Calculated properties

| Compound | Symmetry | System | Method | Result |
|---|---|---|---|---|
| (111)-oriented B1 CdS surface | - | terminated by half a layer of S, with Cd beneath | r2SCAN | outer atoms move out from slab middle (S) -0.07 Å |
| (011)-oriented C₁₂H₁₂BIN₈Pb surface | P1̄ | terminated by I (out of CNH₃I), with H, Pb, C (out of C₂H), N, half a layer of H, CH (out of C₂H), NH, C, C₂N, CNH₃ (out of CNH₃I) and CH beneath | r2SCAN+rVV10 | outer atoms move out from slab middle (I) -0.44 Å |